formula	system	theory	remark	Arrhenius desorption activation energy of the intact molecule at 250 °C [eV]	log10 of the first-order rate constant for molecular desorption in s⁻¹ at 150 °C	log10 of the first-order rate constant for molecular desorption in s⁻¹ at 250 °C	log10 of the first-order rate constant for molecular desorption in s⁻¹ at 350 °C
amorphous HfO2 with 6.7 OH/nm²	tetraisopropoxohafnium adsorbed on a full inhibitor layer of aniline (bound by aniline + OH* → C6H6N* + H2O; 4.2 per nm²), 1.19 nm² periodic slab model	transition-state theory on optB88-vdW//r²SCAN+rVV10	not checked against measurements; crowded by its periodic images; one patch of a glass that a learned potential made; with estimated vibrations	1.27	4.7	7.6	9.6